Computed values

## GaPO2S2 (P1), neutral P-on-Ga antisite, 36-atom cell
RS-DDH results
calculated widest gap near the Fermi level: 5.082 eV
calculated gap between filled and empty levels: 5.082 eV

## tetragonal PdPtNi2Ge2 (No. 99)
DFT (PBEsol) results
density of states within about 0.4 eV of the Fermi level: 0.244 states/eV per atom

## Li2CaI4 (C2/m), (110) surface, 17.3 Å film
DFT (PBEsol) results
electron affinity: 2.78 eV

## tetragonal ScFeC2(100) (No. 129), film 6.6 angstroms in thickness
r2SCAN+rVV10 results
calculated band gap: 0.00 eV

## tetragonal Ca8AuBi5 (No. 82), neutral C at an interstitial site, 28-site supercell
r2SCAN meta-GGA results
largest shift of a host atom: 1.531 Å

## orthorhombic Nb8Al (No. 69), Zr atom occupying a Nb lattice site (next to 2 Al and 12 Nb), doped with 3.12% zirconium
r2SCAN meta-GGA results
lattice constant a: 4.647 Å
lattice constant b: 9.801 Å
lattice constant c: 14.17 Å
mean distance from the doped site to its 14 nearest neighbours: 3.094 Å
change in volume per atom: 0.668 %

## orthorhombic MgAs2 (No. 33)
DFT (PBEsol) results
electron effective mass: 0.47 electron masses

## Fe4As4Sb3P (Cm)
MS0 results
energy of mixing from FeAsP and FeAsSb in the P2/m structure: -0.897 meV/atom

## VP4, (001) film, about 8 Å thick
BLYP results
remark: doubtful: this method may have relaxed the cell to another structure than the given one
work function: 4.84 eV

## CaSn2Se3 (C2/m)
r2SCAN meta-GGA results
volume: 27.2 Å³ per atom

## tetragonal Nb6WRh (No. 139)
PET-OMAD-S (machine-learned potential) results
shear modulus (Hill average): 53.17 GPa
Young's modulus (Hill average): 145.1 GPa
elastic constant C11: 251.1 GPa
elastic constant C12: 155.5 GPa
elastic constant C13: 131.5 GPa
elastic constant C33: 267.5 GPa

## tetragonal CdSnAs2 (No. 115), neutral As vacancy, 32-site supercell
HSE06 hybrid DFT results
calculated gap between filled and empty levels: 0.000 eV

## hexagonal RbLuO2 (No. 194), neutral Cu at an interstitial site, 32-atom cell, chemical potentials of the pure elements
r2SCAN meta-GGA results
formation energy: 5.55 eV

## monoclinic Ba3Ga4Si2 (No. 12)
PET-OMat-S (machine-learned potential) results
volume: 28.1 Å³ per atom

## tetragonal Pt3Ag (No. 139)
HSE06 hybrid DFT results
density of states within about 0.4 eV of the Fermi level: 0.813 states/eV per atom

## cubic Co5NiS8 (No. 216), Au atom occupying a Ni lattice site, 1/4 substitution
r2SCAN+rVV10 results
density of states within about 0.4 eV of the Fermi level: 0.566 states/eV per atom

## tetragonal CuGaAl(100) (No. 129), film 4.1 angstroms in thickness
BEEF-vdW results
remark: doubtful
density of states within about 0.2 eV of the Fermi level: 0.394 states/eV per atom

## NiAs-type MgTe(11-20) (No. 194), film 12.5 angstroms in thickness
r2SCAN meta-GGA results
surface energy: 0.33 J/m²

## Sn2Ge2AsO7 (Cm), far pair
optB86b-vdW results
remark: doubtful: it includes the strain energy of another functional's geometry
interaction energy of the pair (negative for attraction): -1.298 eV

## orthorhombic Zr2ZnSi (No. 38)
rev-vdW-DF2 results
density of states within about 0.2 eV of the Fermi level: 0.624 states/eV per atom
mean Fermi velocity: 3.729 10⁵ m/s

## rhombohedral Ti2PdCu2Zn2(10-11) (No. 166), film 10.8 angstroms in thickness
HSE06 hybrid DFT results
remark: doubtful
work function: 3.76 eV

## rhombohedral Na2PbMnBr6 (No. 146), neutral Br vacancy (site 2 of 2), 30-site supercell
r2SCAN meta-GGA results
largest spin moment on one atom: 4.604 μB

## hexagonal IrCo2Ni(11-20) (No. 187), film 7.8 angstroms in thickness
HSE06 hybrid DFT results
calculated band gap: 0.00 eV

## tetragonal Ba4Ca5 (No. 139), La atom occupying a Ba lattice site, 1/12 substitution
DFT (PBEsol) results
density of states within about 0.4 eV of the Fermi level: 1.550 states/eV per atom

## MnZnFe4O8 (F-43m)
DFT (PBEsol) results
density of states within about 0.4 eV of the Fermi level: 0.678 states/eV per atom
spin polarisation near the Fermi level: -86.65 %
largest spin moment on one atom: 3.609 μB

## rock-salt SnTe (Fm-3m)
rev-vdW-DF2 results
bulk modulus: 41 GPa
observed: bulk modulus 44.7 GPa (cubic, single crystal, 150 K, from single-crystal elastic constants)

## trigonal VWN2 (No. 156), neutral W vacancy (site 3 of 3), 48-atom cell, chemical potentials of the pure elements
vdW-DF-C09 results
remark: doubtful: it includes the strain energy of another functional's geometry
formation energy: -0.57 eV

## H4NI phase III
r2SCAN+SOC results
calculated band gap: 4.12 eV

## Ga4Al2As5Sb (P1), neutral Al-on-Ga antisite (site 2 of 4), 24-atom cell
HSE06 hybrid DFT results
calculated widest gap near the Fermi level: 1.322 eV
calculated gap between filled and empty levels: 1.322 eV

## orthorhombic FeAsO4(100) (No. 31), film 11.6 angstroms in thickness
TASK results
remark: not the ground state
largest spin moment on one atom: 4.277 μB

## orthorhombic Sr5CaNi3Si9 (No. 38)
SevenNet-l3i5 (machine-learned potential) results
volume: 21.6 Å³ per atom

## trigonal VW2TaS8 (No. 156), neutral O at an interstitial site, 36-site supercell
rVV10 results
largest shift of a host atom: 0.133 Å